phonons at Γ and the response to a field (r2SCAN+rVV10) predicts that InAlSb$_{2}$ (No. 115) has an ε$_{static}$ as supplied to AMSET of 13.7 and an effective phonon energy for polar optical scattering of 24 meV. HSE06 with independent particles, at long wavelengths predicts that Cu$_{2}$ZnSiSe$_{4}$ (No. 31) has a Δn(ω→0) (IPA on HSE06 bands) of 0.062 and a long-wavelength refractive index (HSE06-IPA) of 2.59. r2SCAN+rVV10 gives the LaBiTe(102) surface (No. 62) (remark: perhaps lowered by a distortion) a surface energy γ of 0.71 J m-2. HSEsol gives ScInTe$_{3}$ (No. 12) a ΔH$_{f}$ of -0.87 eV per atom. Boltzmann equation in r2SCAN, with Hg's mass set to 112.4 predicts that HgCd$_{4}$S$_{5}$ (No. 119) (temperature: 300, mass of: Hg, mass: 112.4) has a coherence fraction κ$_{C}$/(κ$_{P}$ + κ$_{C}$) at 300 K from r2SCAN BTE calculations with one element's mass modified of 6.08 %, a four-phonon contribution to the total scattering rate of heat-carrying phonons at 300 K with one element's mass modified (BTE, r2SCAN) of 39.8 %, a phonon MFP at 50% κ$_{L}$ accumulation at 300 K from the r2SCAN BTE with the atomic mass of one element modified of 21.3 nm, a κ$_{L}$ along a at 300 K (BTE, r2SCAN, one element's mass modified) of 3.40 W/mK, a phonon thermal conductivity along the b axis at T = 300 K from r²SCAN Boltzmann transport calculations with the mass of one atomic species modified of 3.40 W/mK and a lattice thermal conductivity along the c axis at 300 K (BTE, r2SCAN, one element's mass modified) of 2.49 W/mK. HSE06, with r2SCAN's spin-orbit correction gives Ra$_{2}$Mg(BO$_{3}$)$_{2}$ (No. 166) a computed energy gap of the photodiode's absorbing layer of 6.08 eV. r2SCAN gives the (011) surface of Sc7Si2Te2 (Imm2) a surface energy γ of 0.89 J m-2. r2SCANh gives BiZrO$_{4}$ (No. 2) an atomic volume of 13.2 Å^3/atom.